{"compound": "monoclinic ZrO2", "space_group": "P21/c", "system": "Ge on Zr's site next to Mg on Zr's site, charge -1, spin 1/2, about C1 symmetry, nucleus: Zr with 7 O at 2.04 to 2.29 Å, 6.69 Å from the atom with the most spin", "method": "r²SCAN on HSE06 geometries", "remark": "this charge is never the stable one; the isotropic part is numerically unsure by about 3 MHz; the isotropic part lacks core polarization; in a test radical the isotropic part was over 25% off the all-electron value", "a_iso(⁹¹Zr) [MHz]": -1.35}
{"compound": "ordered Hf0.5Zr0.5O2", "space_group": "Pc", "system": "Sc-for-Hf substitution next to a La-for-Zr substitution, polar orthorhombic phase, Hf and Zr in alternate (001) planes, charge -1, spin 1/2, about C1 symmetry, nucleus: Zr with 7 O at 2.03 to 2.28 Å, 2.09 Å from the atom with the most spin", "method": "r²SCAN on HSE06 geometries", "remark": "this charge is never the stable one; the isotropic part is numerically unsure by about 3 MHz; the isotropic part lacks core polarization; in a test radical the isotropic part was over 25% off the all-electron value", "a_iso(⁹¹Zr) [MHz]": 12.5}